Calculations on the gas-phase oxidative addition Ir(EtCp) + GeH4 → IrH(EtCp)(GeH3) with ωB97X-D3(BJ) yield a partial charge on the product's iridium atom (Hirshfeld scheme) of 0.08 e.